First-principles data

When O<sub>i</sub>–S<sub>C</sub> in 4H-silicon carbide (4H polytype, charge +1, spin 1/2, on the quasi-cubic site of C, about C1 symmetry, nucleus: C with 4 Si at 1.87 to 1.89 Å, 2.75 Å from the atom with the most spin) is calculated with DD-PBE0 on HSE06 geometries (remark: this charge is never the stable one), the carbon-13 contact hyperfine coupling is 22.3 MHz, the anisotropic ¹³C HFC A<sub>aniso</sub> (A∥ = A<sub>iso</sub> + 2A_aniso) is 4.57 MHz and the Voronoi atomic spin population ρ is 0.043 electrons. When N<sub>C</sub>–Al<sub>C</sub> in cubic diamond (carbon) (charge -1, spin 1/2, about Cs symmetry, nucleus: C with 4 C at 1.53 to 1.55 Å, 2.36 Å from the atom with the most spin) is calculated with PBEsol on HSE06 geometries, the carbon-13 contact hyperfine coupling is 20.0 MHz, the anisotropic ¹³C HFC A<sub>aniso</sub> (A∥ = A<sub>iso</sub> + 2A_aniso) is 1.28 MHz and the Voronoi atomic spin population ρ is 0.016 electrons.